DFT results

When As substituting for Se in PtSeTe [P3m1] (1 in 9) is calculated with GGA-PBE (remark: doubtful), the average DOS within approximately ±0.4 eV of the Fermi level is 0.298 states/eV per atom.